r2SCANh run on FeVO4 (ferric vanadate) [No. 9] finished: theoretical band gap = 2.5 eV; vs experiment: FeVO4 (P-1): optical gap = 2.1 eV
r2SCAN+U+rVV10 run on CaCu3O12Tc4 [No. 204] (remark: the magnetic order is undecided) finished: largest atomic magnetic moment = 1.47 μ_B, magnetisation μ0M = 0.00 T
r2SCAN+U+rVV10 run on Fe2I3Te [No. 8] finished: modulus of rigidity = 9 GPa, E = 24 GPa
r2SCAN+rVV10 run on GeTaS4 [Imm2] finished: average volume per atom = 21 Å³/atom
r2SCAN run on Mn2Ru2RhSn [P-3m1] finished: density ρ = 10.11 g/cc, energy relative to the most stable decomposition products = 40 meV per atom, cohesive energy = 4.90 eV atom⁻¹, N(EF) = 0.69 per eV per atom
PBEsol+DMFT at 600 K with a fixed double counting, paramagnetic run on CoCuMg [No. 74], double counting: fixed, bands: pbesol, kelvin: 600 finished: gap in the paramagnetic DMFT spectral function = 0.0 eV, DMFT mass enhancement 1/Z = 1.98, γ per formula unit (DMFT) = 22.2 mJ/(mol K²), maximum single-axis long-lived local moment of the paramagnetic phase from DMFT = 0.68 μ_B, largest equal-time local moment ⟨m_z²⟩^(1/2) from dynamical mean-field theory (DMFT) = 1.47 μ_B
r2SCAN+U run on Fe2IrO6 [No. 162] finished: largest atomic magnetic moment = 3.87 μ_B, magnetisation μ0M = 0.92 T, magnitude of the spin polarization at the Fermi level = 10 %, energy advantage of parallel spin alignment over the best alternative arrangement = 49 meV per magnetic atom
r2SCAN run on CoPd3Sr4(001) surface [No. 38] finished: surface formation energy = 0.4 J/m^2
the RPA on a reaction (on r2SCAN's orbitals) run on GeRh4Zn3 [No. 229], reaction: release_Zn finished: RPA reaction energy for release of solid Zn = 0.95 eV per Zn atom
PBEsol+DMFT at 600 K with a fixed double counting run on CrRu2Si [No. 225], double counting: fixed, bands: pbesol, kelvin: 600 finished: smaller of the magnetic-ion shares of the valence and conduction band edge states in DMFT, taken as 0 when no gap exists or a wide band sets it = 43 %
r2SCAN+rVV10 run on BaBiIn [No. 156] finished: modulus of rigidity = 16 GPa, E = 41 GPa
r2SCAN run on CuGaMoO5 [No. 29] finished: average volume per atom = 13 Å³/atom
r2SCAN run on Sc2RhIr11Sn2B2 [Cm], (11-2) surface finished: surface formation energy = 2.3 J/m^2
r2SCAN run on beta-aluminium fluoride finished: density ρ = 2.86 g/cc, energy relative to the most stable decomposition products = 8 meV per atom, cohesive energy = 5.42 eV atom⁻¹; vs experiment: AlF3 (R-3c): density = 3.07 g/cm³ (288 to 298 K), cohesive energy = 2067.5 kJ/mol (298.15 K, enthalpy of atomisation at 298 K)
r2SCAN+rVV10 run on CoMn5P5 [No. 36] finished: average volume per atom = 13 Å³/atom
r2SCAN run on AuPd4V2 [No. 12] finished: modulus of rigidity = 71 GPa, E = 187 GPa
r2SCAN run on ZrFe5Ge [P4/nmm] (remark: the magnetic order is undecided) finished: largest atomic magnetic moment = 2.86 μ_B, magnetisation μ0M = 1.58 T, magnitude of the spin polarization at the Fermi level = 36 %, energy advantage of parallel spin alignment over the best alternative arrangement = 0.0 meV per magnetic atom
r2SCAN run on rock-salt CrSe [Fm-3m] finished: modulus of rigidity = 44 GPa, E = 112 GPa
derived from the RPA on a second structure type (on r2SCAN's orbitals) run on wurtzite lithium bromide, type: rock salt finished: absolute RPA energy difference from the rock-salt structure = 4 meV per atom
r2SCAN run on As4Ca4Hf [No. 19] finished: magnetic moment per atom = 0.0 μB per atom
r2SCAN+rVV10 run on N2O6Sn [No. 4] finished: formation energy per atom = -0.7 eV atom⁻¹
r2SCAN run on Fe2Rh3Si [No. 12] finished: magnetic moment per atom = 0.0 μB per atom
r2SCAN run on MnN2Sr [No. 122] finished: formation energy per atom = -0.7 eV atom⁻¹
r2SCAN run on L21 AlCu2Mn(110) surface finished: vacuum work function = 4.5 eV
r2SCAN run on MnCoIr2 [P4/mmm] finished: average volume per atom = 13 Å³/atom
HSE06 run on CdF2Na2O [No. 139] finished: theoretical band gap = 1.8 eV
r2SCAN+U run on CuO6V2Zn [No. 1] finished: formation energy per atom = -2.0 eV atom⁻¹
r2SCAN run on N5NbWZr [No. 14] finished: formation energy per atom = -1.0 eV atom⁻¹
r2SCAN run on Ti4RuGe [Pm] finished: formation energy per atom = -0.4 eV atom⁻¹
PBEsol run on B3Fe7(11-20) surface [No. 186] finished: surface formation energy = 3.1 J/m^2
r2SCAN run on Ba5Fe4KMgO19RbW2 [No. 186] finished: modulus of rigidity = 44 GPa, E = 114 GPa
r2SCAN run on B2Cr5 [No. 59] finished: theoretical band gap = 0.0 eV